According to r²SCAN, an O atom (bonded to 2 In, 1 Ga and 1 Zn at 1.93 to 2.24 Å) in a-InGaZnO₄ (cooling rate 3 K/ps) (non-defective cell, melt-quench realization 7) (remark: such values missed their lab check; a learned potential made the glass) has a C_Q (e²qQ/h) of ¹⁷O of 3.16 MHz and an EFG asymmetry parameter η of 0.54.